Simulation summary

Crystal	Symmetry	System	Theory	Conduction band minimum below the vacuum level [eV]
Ba3MoO6	C2/m	(100) surface, ending in 2 O over BaMo, from the bulk band edges	r²SCAN	2.86
Mg3NF3(100) surface	#221	terminated by Mg2NF over MgF2, from the bulk band edges	HSE	0.40
cubic zirconium oxysulfide(110) surface	-	terminated by S over ZrOS, from the bulk band edges	r²SCAN	3.80
gadolinium pyrogermanate(110) surface	#12	terminated by 2 O over Gd, from the bulk band edges	HSE	2.06
Cd4TeSeS2(001) surface	#121	terminated by half a layer of Cd over TeSe, from the bulk band edges	r2SCAN+rVV10	4.41
rubidium nickel tribromide(10-10) surface	#194	terminated by RbBr over 2 Br, from the bulk band edges	r2SCAN+U+rVV10	3.21
BaSn2O2(OH)2(001) surface	#11	terminated by Sn over Sn and H, from the bulk band edges	HSE	2.95
K2NiO2(101) surface	#139	terminated by K over O, from the bulk band edges	r2SCAN+U	1.05
tetragonal perovskite TiSnO3	P4mm	(100) surface, ending in half a plane of SnO over TiO2, from the bulk band edges	r²SCAN	3.43
cubic potassium manganese fluoride(210) surface	-	terminated by MnF2 over KF, from the bulk band edges	r2SCAN+U	0.97
orthorhombic yttrium molybdate(011) surface	#60	terminated by 2 O (out of 3 O) over Mo (out of MoO), O (out of MoO), O, O, O, O, O (out of 3 O), O, Y2Mo2, 6 O, Y2Mo2, O, 3 O, O, O, O, O, MoO, MoO, O, O, O, O, 3 O and O, from the bulk band edges	r²SCAN	4.11
GaAl(BO3)2(10-11) surface	#148	terminated by half a layer of Ga over O, from the bulk band edges	r²SCAN	3.31
RbSbBrF3(010) surface	#2	terminated by F over Rb, from the bulk band edges	r²SCAN	2.29
Sr3InP3	Pnma	(001) surface, ending in Sr over Sr and P, from the bulk band edges	HSE	1.12
YZr4O9(203) surface	#1	terminated by Zr2O4 over YZrO3, from the bulk band edges	HSE	1.85
chalcopyrite magnesium silicon arsenide(110) surface	-	terminated by As over MgSi, from the bulk band edges	r²SCAN	3.80